Computed values

strontium nitride hydride (Sr2NH) [#166], (10-10) surface, slab thickness = 5.4 Å / HSE06 / calculated lowest direct bandgap: 0.785 eV
aluminium monoselenide (AlSe) [#166] / HSE06+D3(BJ) / modulus of rigidity (Hill average): 21.59 GPa / polycrystalline Young's modulus (Hill): 54.05 GPa / ν_VRH: 0.252
TiNbVIr [#216], (110) surface, slab thickness = 6.5 Å / PBEsol / density of states within about 0.2 eV of the Fermi energy: 1.133 states/eV per atom
Fe3Pt [#139] / r2SCAN / density of states within about 0.2 eV of the Fermi energy: 0.741 states/eV per atom / spin polarization near the Fermi level: -63.12 % / largest local spin magnetic moment μ_spin: 3.159 μ_B; vs experiment: Fe3Pt (Cu3Au type, Pm-3m): ordered moment = 2.7 μB (for Fe, 4.2 K, atomically ordered)
Fe4CoAl, film, in (110) orientation,, thickness ≈ 8 Å, Ga substituted for the outermost Al / HSE06 / calculated band-gap energy: 0.00 eV
CdHg2Zn5S8 [#156], selenium atom occupying a sulfur lattice site (site 5 of 8), 1-in-24 replacement / HSE06 (remark: doubtful: it includes the strain energy of another functional's geometry) / substitution energy: 0.15 eV
dimagnesium silicide (Mg2Si) [#129], (100) surface, slab thickness = 8.3 Å / BLYP / workfunction: 2.93 eV
Sr3Zn8Ga3 [#2], neutral zinc vacancy (9-fold site), 28-atom host supercell, chemical potentials taken from the elemental phases / r2SCAN+rVV10 (remark: doubtful: a label or description may not fit the structure that was computed) / energy of formation: 0.60 eV